Simulation summary

[LDA] rock salt ThN: bulk modulus B0 = 201 GPa [experiment: bulk modulus 175 GPa (298 K)]
[r²SCAN] Ti₂NbAl [Cmcm]: bulk modulus B0 = 134 GPa
[r²SCAN] ZrNiPt [Pnma]: bulk modulus B0 = 181 GPa
[r²SCAN] Co₂MnO₅(OH) [P1]: bulk modulus B0 = 81 GPa